Simulation summary

| formula | case | functional | remark | result |
|---|---|---|---|---|
| amorphous-phase InGaZnO4 | O atom (bonded to 2 In, 1 Ga and 1 Zn; 2.97 Å from the defect) at an O vacancy holding two H (charge 0; as one H on metal and a hydroxyl; the missing O was bonded to 3 In; nearest metals In at 2.0 Å, In at 2.1 Å, In at 2.3 Å, Zn at 3.0 Å and Zn at 3.2 Å) | DFT-r2SCAN | such values missed their lab check; a learned potential made the glass; it may ionize in a larger cell; includes a lasting rearrangement of the glass | quadrupole coupling C_Q of ¹⁷O -1.78 MHz; field-gradient asymmetry η 0.21 |
| amorphous In-Ga-Zn oxide (In:Ga:Zn = 2:2:1) | O atom (bonded to 1 In, 1 Ga and 1 Zn at 1.84 to 2.08 Å), defect-free, quenched sample 1 | LAK on r²SCAN geometries | such values missed their lab check; a learned potential made the glass | quadrupole coupling C_Q of ¹⁷O 4.45 MHz |
| a-In-Zn-O (cation ratio In:Zn = 1:1) | O atom (bonded to 1 In and 3 Zn at 1.89 to 2.26 Å), pristine, quenched model 4 | r²SCAN with semicore states | such values missed their lab check; a learned potential made the glass | quadrupole coupling C_Q of ¹⁷O -2.22 MHz |
| amorphous InGaZnO_x (In/Ga/Zn molar ratio 2/1/1) | O atom (neighbours Zn at 1.92 Å (which has 4 O), In at 2.03 Å (6 O), In at 2.13 Å (6 O); 3.4 Å from the defect) at an O vacancy (charge 0; the missing O was bonded to 2 In and 2 Zn; nearest metals In at 1.3 Å, In at 1.8 Å, Zn at 2.3 Å, Zn at 2.7 Å and Ga at 3.5 Å) | LAK on r²SCAN geometries | such values missed their lab check; a learned potential made the glass; includes a lasting rearrangement of the glass | quadrupole coupling C_Q of ¹⁷O 4.81 MHz; field-gradient asymmetry η 0.47 |
| amorphous-phase Ga2O3 | O atom (bonded to 3 Ga; 3.60 Å from the defect) at an O vacancy (charge +2; the missing O was bonded to 3 Ga; nearest metals Ga at 2.4 Å, Ga at 2.4 Å, Ga at 3.0 Å, Ga at 3.2 Å and Ga at 3.5 Å) | DFT-r2SCAN | such values missed their lab check; a learned potential made the glass; includes a lasting rearrangement of the glass | quadrupole coupling C_Q of ¹⁷O 5.97 MHz; field-gradient asymmetry η 0.41 |
| amorphous InGaZnO_x (In/Ga/Zn molar ratio 4/2/3) | O atom (bonded to 2 In and 2 Zn at 1.90 to 2.48 Å), pristine, quenched model 6 | HSE06 on r²SCAN geometries | such values missed their lab check; a learned potential made the glass | quadrupole coupling C_Q of ¹⁷O 2.39 MHz |
| amorphous Ga-Zn oxide (Ga:Zn = 1:5) | O atom (bonded to 4 Zn; 3.04 Å from the defect) at interstitial H (charge +1; as a hydroxyl; nearest metals Zn at 2.4 Å, Zn at 2.6 Å, Zn at 2.6 Å, Zn at 2.6 Å and Zn at 2.7 Å) | DFT-r2SCAN | such values missed their lab check; a learned potential made the glass; the sign means little, as η is near 1 | quadrupole coupling C_Q of ¹⁷O 2.09 MHz; field-gradient asymmetry η 0.97 |
| amorphous In-Ga-Zn oxide (In:Ga:Zn = 1:3:6) | O atom (bonded to 3 Zn; 3.06 Å from the defect) at an O vacancy holding one H (charge +1; as H on metal; the missing O was bonded to 1 Ga and 3 Zn; nearest metals Zn at 1.7 Å, Zn at 1.9 Å, Zn at 2.2 Å, Ga at 2.9 Å and Zn at 2.9 Å) | DFT-r2SCAN | such values missed their lab check; a learned potential made the glass | quadrupole coupling C_Q of ¹⁷O 4.76 MHz; field-gradient asymmetry η 0.31 |
| amorphous In-Ga-Zn oxide (In:Ga:Zn = 5:1:3) | O atom (bonded to 3 In and 1 Zn; 2.66 Å from the defect) at an O vacancy (charge +2; the missing O was bonded to 2 In and 2 Zn; nearest metals In at 2.4 Å, Zn at 2.5 Å, Zn at 2.5 Å, In at 2.7 Å and Zn at 3.0 Å) | DFT-r2SCAN | such values missed their lab check; a learned potential made the glass | quadrupole coupling C_Q of ¹⁷O -2.64 MHz; field-gradient asymmetry η 0.72 |
| a-In-Zn-O (cation ratio In:Zn = 1:5) | O atom (bonded to 1 In and 3 Zn at 1.90 to 2.12 Å), pristine, quenched model 2 | HSE06 on r²SCAN geometries | such values missed their lab check; a learned potential made the glass; the sign means little, as η is near 1 | quadrupole coupling C_Q of ¹⁷O -2.59 MHz |
| a-In-Zn-O (cation ratio In:Zn = 1:3) | O atom (bonded to 4 Zn; 2.80 Å from the defect) at an O vacancy (charge 0; the missing O was bonded to 1 In and 3 Zn; nearest metals Zn at 1.7 Å, In at 1.9 Å, Zn at 2.1 Å, Zn at 2.4 Å and Zn at 3.2 Å) | DFT-r2SCAN | such values missed their lab check; a learned potential made the glass; it may ionize in a larger cell | quadrupole coupling C_Q of ¹⁷O -3.75 MHz; field-gradient asymmetry η 0.36 |
| a-In-Ga-O (cation ratio In:Ga = 3:1) | O atom (bonded to 3 In and 1 Ga; 3.75 Å from the defect) at interstitial H (charge -1; as H on metal; nearest metals In at 1.8 Å, In at 2.1 Å, In at 3.1 Å, In at 3.5 Å and In at 3.7 Å) | HSE06 on r²SCAN geometries | such values missed their lab check; a learned potential made the glass; usually not the lowest form at this charge | quadrupole coupling C_Q of ¹⁷O 1.22 MHz |
| amorphous InGaZnO_x (In/Ga/Zn molar ratio 1/1/2) | O atom (bonded to 2 In and 3 Zn; to 2 In and 2 Zn without the defect; 3.08 Å from the defect) at an O vacancy holding one H (charge +1; as H on metal; the missing O was bonded to 1 In and 2 Zn; nearest metals Zn at 1.8 Å, In at 2.0 Å, Zn at 2.8 Å, Zn at 2.9 Å and Zn at 3.0 Å) | HSE06 on r²SCAN geometries | such values missed their lab check; a learned potential made the glass | quadrupole coupling C_Q of ¹⁷O 2.31 MHz |
| amorphous InGaZnO_x (In/Ga/Zn molar ratio 5/1/6) | O atom (bonded to 2 In and 1 Zn; 2.67 Å from the defect) at an O vacancy holding one H (charge +1; as H on metal; the missing O was bonded to 2 In and 2 Zn; nearest metals Zn at 2.0 Å, In at 2.2 Å, Zn at 2.2 Å, In at 2.3 Å and Ga at 3.7 Å) | DFT-r2SCAN | such values missed their lab check; a learned potential made the glass | quadrupole coupling C_Q of ¹⁷O 5.31 MHz; field-gradient asymmetry η 0.53 |
| amorphous InGaZnO_x (In/Ga/Zn molar ratio 1/2/1) | O atom (bonded to 1 In and 2 Zn; 3.38 Å from the defect) at interstitial H (charge -1; as a hydroxyl; nearest metals Zn at 2.5 Å, Zn at 2.5 Å, Zn at 2.5 Å, Ga at 3.2 Å and Ga at 3.2 Å) | LAK on r²SCAN geometries | such values missed their lab check; a learned potential made the glass; metals trap two of the electrons, and in HSE06 such forms are almost never as stable as charge +1; includes a lasting rearrangement of the glass | quadrupole coupling C_Q of ¹⁷O 4.73 MHz |
| a-In-Ga-O (cation ratio In:Ga = 1:1) | O atom (bonded to 3 In and 1 Ga at 1.84 to 2.37 Å), pristine, quenched model 4 | LAK on r²SCAN geometries | such values missed their lab check; a learned potential made the glass | quadrupole coupling C_Q of ¹⁷O -2.30 MHz |
| amorphous InGaZnO_x (In/Ga/Zn molar ratio 10/1/1) | O atom (bonded to 4 In; 3.25 Å from the defect) at an O vacancy holding two H (charge 0; as two H on metals; the missing O was bonded to 2 In, 1 Ga and 1 Zn; nearest metals Ga at 2.2 Å, Zn at 2.2 Å, In at 2.2 Å, In at 2.3 Å and In at 3.6 Å) | LAK on r²SCAN geometries | such values missed their lab check; a learned potential made the glass | quadrupole coupling C_Q of ¹⁷O -3.09 MHz |
| amorphous InGaZnO_x (In/Ga/Zn molar ratio 3/1/1) | O atom (bonded to 2 In, 1 Ga and 1 Zn; 2.74 Å from the defect) at an O vacancy (charge 0; the missing O was bonded to 1 In and 2 Ga; nearest metals Ga at 1.6 Å, In at 1.7 Å, Ga at 2.4 Å, Zn at 2.6 Å and In at 3.4 Å) | DFT-r2SCAN | such values missed their lab check; a learned potential made the glass | quadrupole coupling C_Q of ¹⁷O -2.07 MHz; field-gradient asymmetry η 0.86 |
| amorphous In-Ga oxide (In:Ga = 1:2) | O atom (bonded to 3 Ga; 3.20 Å from the defect) at interstitial H (charge +1; as a hydroxyl; nearest metals Ga at 2.4 Å, Ga at 2.5 Å, In at 2.6 Å, In at 2.9 Å and In at 3.1 Å) | DFT-r2SCAN | such values missed their lab check; a learned potential made the glass | quadrupole coupling C_Q of ¹⁷O 6.28 MHz; field-gradient asymmetry η 0.30 |
| amorphous In-Zn oxide (In:Zn = 5:1) | O atom (bonded to 3 In and 1 Zn; 3.90 Å from the defect) at an O vacancy holding two H (charge 0; as two H on metals; the missing O was bonded to 4 In and 1 Zn; nearest metals Zn at 1.7 Å, In at 2.4 Å, In at 2.6 Å, In at 2.7 Å and In at 2.7 Å) | DFT-r2SCAN | such values missed their lab check; a learned potential made the glass | quadrupole coupling C_Q of ¹⁷O -3.26 MHz; field-gradient asymmetry η 0.61 |
| amorphous InGaZnO_x (In/Ga/Zn molar ratio 3/1/2) | O atom (bonded to 1 In, 1 Ga and 2 Zn; 2.83 Å from the defect) at interstitial H (charge +1; as a hydroxyl; nearest metals Zn at 2.3 Å, Zn at 2.3 Å, Zn at 2.5 Å, In at 2.6 Å and In at 2.7 Å) | DFT-r2SCAN | such values missed their lab check; a learned potential made the glass | quadrupole coupling C_Q of ¹⁷O -3.29 MHz; field-gradient asymmetry η 0.58 |
| a-Ga-Zn-O (cation ratio Ga:Zn = 1:2) | O atom (bonded to 4 Zn at 1.93 to 2.02 Å), pristine, quenched model 2 | r²SCAN with semicore states | such values missed their lab check; a learned potential made the glass | quadrupole coupling C_Q of ¹⁷O -2.50 MHz |
| amorphous In-Ga-Zn oxide (In:Ga:Zn = 4:1:1) | O atom (bonded to 1 In, 1 Ga and 2 Zn; 2.64 Å from the defect) at an O vacancy (charge +2; the missing O was bonded to 3 In and 1 Ga; nearest metals In at 2.2 Å, Ga at 2.2 Å, In at 2.4 Å, In at 2.7 Å and Zn at 3.0 Å) | LAK on r²SCAN geometries | such values missed their lab check; a learned potential made the glass; includes a lasting rearrangement of the glass | quadrupole coupling C_Q of ¹⁷O 3.48 MHz |
| amorphous InGaZnO_x (In/Ga/Zn molar ratio 1/3/2) | O atom (bonded to 1 In, 1 Ga and 1 Zn at 1.81 to 2.17 Å), pristine, quenched model 7 | DFT-r2SCAN | such values missed their lab check; a learned potential made the glass | quadrupole coupling C_Q of ¹⁷O 4.69 MHz; field-gradient asymmetry η 0.75 |